{"compound": "HfS4Se4Zr3", "space_group": "No. 1", "system": "neutral Se vacancy (V_Se) (site 4 of 4), calculated in a cell of 24 atoms", "method": "r2SCAN+D3(BJ)", "remark": "doubtful: the moment doesn't fit the electron count, so bands are partly filled on this k-mesh", "calculated largest E_g near the Fermi energy [eV]": 0.235, "calculated highest occupied to lowest unoccupied eigenvalue gap [eV]": 0.000}
{"compound": "LiNbO6Sc2", "space_group": "No. 146", "system": "neutral Sc vacancy (V_Sc) (site 2 of 2), calculated in a cell of 40 atoms", "method": "WC", "calculated largest E_g near the Fermi energy [eV]": 2.840, "calculated highest occupied to lowest unoccupied eigenvalue gap [eV]": 0.436}
{"compound": "ordered Sn0.25Ge0.375Si0.375", "space_group": "No. 38", "method": "HSE06", "calculated largest E_g near the Fermi energy [eV]": 0.444, "calculated highest occupied to lowest unoccupied eigenvalue gap [eV]": 0.444}
{"compound": "Ga2Al5P7", "space_group": "Imm2", "system": "neutral Al vacancy (site 3 of 3), 28-atom cell", "method": "HSE06", "remark": "doubtful: the moment doesn't fit the electron count, so bands are partly filled on this k-mesh", "calculated largest E_g near the Fermi energy [eV]": 1.095, "calculated highest occupied to lowest unoccupied eigenvalue gap [eV]": 0.000, "total magnetization of the cell [Bohr magnetons]": 1.5, "maximum spin magnetic moment on a single atom [Bohr magnetons]": 0.317}